formula  symmetry  system  method  result
trigonal CdCa2BaSi2O8  P-3m1  -  HSE06+BSE  n at 589 nm including e–h interaction 1.889
orthorhombic Ni3CoSi8  Cmmm  +2.25% biaxial strain parallel to (010), zero out-of-plane strain  LAK  D(E) averaged from about 0.4 eV below to about 0.4 eV above E_F 0.176 states/eV per atom
As4GeS8  F-43m  at 4.5 GPa  PBE0  calculated lowest direct bandgap 2.857 eV; median of the optical transition energies 5.265 eV
UMo4C4  I4/m  -  HSE06 hybrid DFT  formation energy per atom -0.22 eV per atom